{"compound": "LiAl7Ta16O48", "space_group": "Fmmm", "method": "r2SCAN meta-GGA", "remark": "the magnetic order is undecided", "net spin moment [μB/atom]": 0.00}
{"compound": "InGeAsO6", "space_group": "P-31c", "method": "r2SCAN+rVV10", "net spin moment [μB/atom]": 0.00}
{"compound": "Ca2CuRuO6", "space_group": "P2_1/c", "method": "r2SCAN meta-GGA", "net spin moment [μB/atom]": 0.00}
{"compound": "CuInSiS4", "space_group": "I-4", "method": "r2SCAN meta-GGA", "net spin moment [μB/atom]": 0.00}